compound & space group & theory & average nearest-neighbor distance around Sb (CN = 5) [angstrom] \\
\hline
MgSbTe2Br & C2/m & HSE06 hybrid DFT & 3.057 \\